r2SCAN+rVV10 predicts that polar o-ZrO2 with 6.25% of the cations replaced by Mg and 3.12% of the O sites left vacant as compensation ((001) film at +2% biaxial strain, one quasi-random Zr30Mg2O62 cell, single domain, axis 1 the long one and 3 along the polarization as counted from fluorite) (remark: not checked against measurements) has an elastic modulus C11 of 234 GPa, an elastic modulus C22 of 338 GPa, an elastic modulus C33 of 347 GPa, an elastic modulus C23 of 109 GPa, an elastic modulus C13 of 71 GPa and an elastic modulus C12 of 68 GPa.

DFT (LDA) predicts that wurtzite AlN with B on 8.33% of the cation sites (stress-free, one quasi-random Al44B4N48 cell, single domain) (remark: not checked against measurements) has an elastic modulus C11 of 414 GPa, an elastic modulus C12 of 148 GPa, an elastic modulus C13 of 118 GPa, an elastic modulus C33 of 385 GPa and an elastic modulus C44 of 122 GPa.

DFT (LDA) gives (Zn, Si)-codoped w-AlN with Zn on 8.33% and Si on 8.33% of cation sites (stress-free, one quasi-random Al40Zn4Si4N48 cell, single domain) (remark: not checked against measurements) an elastic modulus C11 of 386 GPa, an elastic modulus C12 of 143 GPa, an elastic modulus C13 of 113 GPa, an elastic modulus C33 of 370 GPa and an elastic modulus C44 of 110 GPa.

hybrid DFT (HSE06) predicts that La-doped wurtzite Al0.75Sc0.25N with La on 8.33% of cation sites (stress-free, one quasi-random Al32Sc12La4N48 cell, single domain) (remark: not checked against measurements) has an elastic modulus C11 of 273 GPa, an elastic modulus C12 of 139 GPa, an elastic modulus C13 of 118 GPa, an elastic modulus C33 of 230 GPa and an elastic modulus C44 of 85 GPa.